First-principles data

| Compound | Case | Theory | Remark | Quadrupole coupling C_Q of ⁶⁷Zn [MHz] |
|---|---|---|---|---|
| amorphous InGaZnO4 of low density (4.75 g/cm³) | Zn atom (bonded to 5 O; to 4 O without the defect; 2.54 Å from the defect) at interstitial H (charge -1; as a hydroxyl; nearest metals Zn at 2.5 Å, Zn at 2.5 Å, Zn at 3.2 Å, Ga at 3.6 Å and In at 3.6 Å) | HSE06 on r2SCAN geometries | such values missed their lab check; a learned potential made the glass; metals trap two of the electrons, and in HSE06 such forms are almost never as stable as charge +1 | -9.5 |